{"formula": "corundum-type Al2O3 (0001) covered by Au (111)", "xc": "r2SCAN+rVV10", "remark": "this method failed a lab check: a work of adhesion's change between two substrates", "work of separation (WoS) [J/m²]": 0.960, "W_ad (capped at 2γ_metal) [J/m²]": 0.956, "Young's contact angle [°]": 103, "experimental value": "Au on Al2O3: work of adhesion = 0.53 J/m² (polycrystal, sintered at 1000 C in air)"}
{"formula": "antifluorite Li2O (111)/rhombohedral Ca2Pt3O8 (0001)", "xc": "r2SCAN+rVV10", "work of interfacial separation [J/m²]": 1.12, "minimum atom–atom distance between film and substrate [angstrom]": 2.00}